First-principles data

Within the Bethe-Salpeter equation for an X-ray absorption spectrum (on r2SCAN's bands), α-S (space group Fddd) (remark: at one of S's 4 sites) is found to have a cross-section at the first peak of the S K edge by the Bethe-Salpeter equation of 0.56 Mb.
Within the Bethe-Salpeter equation for an X-ray absorption spectrum (on r2SCAN's bands), the lithium bismuth sulfide Li$_{5}$BiS$_{4}$ (space group Immm, orthorhombic) (remark: at one of S's 2 sites) is found to have a cross-section at the first peak of the S K edge by the Bethe-Salpeter equation of 0.24 Mb.
Sn$_{2}$Sb$_{2}$Te$_{4}$S (space group P$\bar{3}$m1, trigonal) was studied in the Bethe-Salpeter equation for an X-ray absorption spectrum (on r2SCAN's bands), where its cross-section at the first peak of the S K edge by the Bethe-Salpeter equation equals 0.34 Mb.
the magnesium cadmium sulfide MgCd$_{4}$S$_{5}$ (space group I$\bar{4}$, tetragonal) was studied in the Bethe-Salpeter equation for an X-ray absorption spectrum (on r2SCAN's bands), where its cross-section at the first peak of the S K edge by the Bethe-Salpeter equation equals 0.25 Mb.
Within the Bethe-Salpeter equation for an X-ray absorption spectrum (on r2SCAN's bands), Li$_{2}$GaBS$_{4}$ (space group I$\bar{4}$, tetragonal) is found to have a cross-section at the first peak of the S K edge by the Bethe-Salpeter equation of 0.25 Mb.
Within the Bethe-Salpeter equation for an X-ray absorption spectrum (on r2SCAN's bands), NaSbS$_{2}$ (space group C2/c, monoclinic) is found to have a cross-section at the first peak of the S K edge by the Bethe-Salpeter equation of 0.28 Mb.
Within the Bethe-Salpeter equation for an X-ray absorption spectrum (on r2SCAN's bands), Ag$_{2}$Al$_{2}$SeS$_{3}$ (space group C2, monoclinic) (remark: at one of S's 2 sites) is found to have a cross-section at the first peak of the S K edge by the Bethe-Salpeter equation of 0.30 Mb.
monoclinic Ga$_{2}$S$_{3}$ (space group Cc, monoclinic) was studied in the Bethe-Salpeter equation for an X-ray absorption spectrum (on r2SCAN's bands) (remark: at one of S's 3 sites), where its cross-section at the first peak of the S K edge by the Bethe-Salpeter equation equals 0.38 Mb.